SmRhIn2 in Cmcm by GGA-PBE => incompressibility 85 GPa